According to r²SCAN, Os13Be5Ga2 (P-6m2) (spin-paired calculation) has a formation energy of 0.07 eV/atom.

According to HSE06, KB2AsO6 (Cc) has a formation energy of -1.97 eV/atom.